1. a Si dangling bond (backed by three O) with Sb in place of the Si near the interface of SiO2 on Si0.75Ge0.25(001) strained to Si, 3.6 Å into the amorphous SiO2 from interface 2: HSE06 hybrid DFT (remark: one site in one model; not checked against measurements) passivation reaction energy (negative if exothermic) exchanging atoms with rhombohedral Sb and Si (Fermi level at mid-gap of Si0.75Ge0.25) 1.47 eV